Computed values

r2SCAN+rVV10 run on Tl6SeS2 (P31m) finished: sulfur 3p band centre (filled states only, valence band top at zero) = -2.21 eV
r2SCAN+rVV10 shifted to the HSE06 gap run on C16H12Cu2HgI4N2S (C2/c) finished: RI (long-wavelength limit) = 2.07, high-frequency dielectric constant ε∞ = 4.27, real part of the complex refractive index at 589 nm = 2.21, long-wavelength birefringence = 0.255, Δn(589 nm) = 0.330, photon energy at which the direct absorption coefficient reaches 1 μm⁻¹ = 2.58 eV
r²SCAN run on Sr2MgZn3Sn4 (P-4m2) finished: electronic density of states at the Fermi level N(EF) = 0.22 per eV per atom
r²SCAN run on Sc4ZnSnN2 (P-6m2) finished: C_abs/V of a small sphere in water (400–700 nm) = 23 μm²/μm³, C_abs/V of a small sphere in water (700–1350 nm) = 5.8 μm²/μm³
r²SCAN run on BaPt3Ga2 (P6/mmm) finished: reflectivity at 450 nm = 58 %, reflectivity at 550 nm = 63 %, reflectivity at 633 nm = 68 %, reflectivity at 650 nm = 68 %
HSE06 run on BaSrNCl (R-3m) finished: computed band gap = 2.36 eV
r²SCAN run on Hf6ZnIn5 (Cmmm) finished: volume per atom = 20.8 Å³ per atom
r²SCAN run on SmMoO4Br (P-1) finished: enthalpy of formation = -2.64 eV/atom
r2SCAN+rVV10 run on Ga4AlSb5 (R3m) finished: mean Bader basin volume V_Bader of Ga = 20.7 Å3, mean Bader basin volume V_Bader of Al = 10.0 Å3, mean Bader basin volume V_Bader of Sb = 38.7 Å3
r²SCAN run on Li2CuHfO4 (I-4m2) finished: volume per atom = 9.7 Å³ per atom
r²SCAN run on Cd(OH)2 (Cm) finished: mh* (2° from c) = 1.3 m0, mh at 2° to the (100) plane normal = 4.1 m0, mh* along b = 6.3 m0
HSE06 run on InIrF6 (C2/m) finished: computed band gap = 3.56 eV
r2SCAN+rVV10 shifted to the HSE06 gap run on C11H6Cl2FN (P-1) finished: RI (long-wavelength limit) = 1.84, high-frequency dielectric constant ε∞ = 3.37, real part of the complex refractive index at 589 nm = 1.89, long-wavelength birefringence = 0.404, Δn(589 nm) = 0.463, reciprocal dispersive power = 20
r2SCAN+rVV10 run on La2InGaTe5 (Cmc21) finished: 5d-projected local density of states at the Fermi level per eV per lanthanum atom = 0.16, 4f-projected local density of states at the Fermi level per eV per lanthanum atom = 0.037, 5s-projected local density of states at the Fermi level per eV per indium atom = 0.25, 5p-projected local density of states at the Fermi level per eV per indium atom = 0.018, 4s-projected local density of states at the Fermi level per eV per gallium atom = 0.054, 4p-projected local density of states at the Fermi level per eV per gallium atom = 0.030
r²SCAN run on Y2SiS (I41/amd) finished: bulk modulus = 79 GPa
r²SCAN run on BaHo4Si5O17 (P21/m) finished: mean Bader basin volume V_Bader of Ba = 25.0 Å3, mean Bader basin volume V_Bader of Ho = 13.4 Å3, mean Bader basin volume V_Bader of Si = 2.8 Å3, mean Bader basin volume V_Bader of O = 15.6 Å3
r²SCAN run on TiMoCr4 (F-43m) finished: L* value = 85, a* value = -2, CIELAB yellow-blue coordinate b* = 5, chroma (C*ab) = 5
r²SCAN run on Ho2Be2SiO7 (P-421m) finished: in-plane (ab) electron effective mass = 0.58 m0, electron effective mass along c = 0.68 m0
r2SCAN shifted to the HSE06 gap run on K2CaNb2O7 (I4/mmm) finished: photon energy at which the direct absorption coefficient reaches 1 μm⁻¹ = 4.19 eV, computed absorption threshold measured from the band-gap energy = 1.30 eV, photon energy at which the direct absorption coefficient reaches 10 μm⁻¹ = 4.87 eV, direct absorption coefficient at 589 nm = 0.00 per μm, ideal solar cell efficiency for a 0.5 μm thick absorber with direct absorption only = 0.0 %
r²SCAN run on TaFeRh2 (P4/mmm) finished: magnitude of the spin contribution to the tantalum magnetic moment in the presence of SOC = 0.29 μ_B, magnitude of the spin contribution to the iron magnetic moment in the presence of SOC = 2.87 μ_B, magnitude of the spin contribution to the rhodium magnetic moment in the presence of SOC = 0.20 μ_B, total spin magnetic moment with spin-orbit coupling = 2.72 μB per formula unit
r2SCAN + SOC run on Rb3Y(BO3)2 (P-3m1) finished: valence-band spin splitting = 0.00 meV, valence-band spin-splitting strength αv = 0.00 eV Å, SOC-induced conduction-band spin splitting = 0.00 meV, conduction-band spin-splitting coefficient α = 0.00 eV Å
r2SCAN+rVV10 run on Na6Br5Cl (C2/m) finished: hole effective mass mh* at 8° from [100] = 2.1 m0, mh* along b = 2.6 m0, hole effective mass at 8° from the c* axis = 4.2 m0
r2SCAN+rVV10 run on CsPuGeS4 (P-1) finished: shortest Ge–S distance = 2.19 Å, shortest Pu–S distance = 2.83 Å, shortest Cs–S distance = 3.40 Å
r²SCAN run on ZrPd2Al3 (P6/mmm) finished: bulk modulus = 146 GPa